Task: estimate the r²SCAN with spin-orbit coupling result for rhombohedral BiFeO3 [R3c].
Answer: weak FM moment per magnetic site 0.041 Bohr magnetons and θ$_{cant}$ 0.50 degrees

Task: estimate the r²SCAN with spin-orbit coupling result for Sr$_{3}$Ca$_{5}$Mn$_{8}$O$_{24}$ [No. 26].
Answer: weak FM moment per magnetic site 0.058 Bohr magnetons and θ$_{cant}$ 1.17 degrees

Task: estimate the r²SCAN with spin-orbit coupling result for MnTcO$_{3}$ [No. 161].
Answer: weak FM moment per magnetic site 0.004 Bohr magnetons and θ$_{cant}$ 0.12 degrees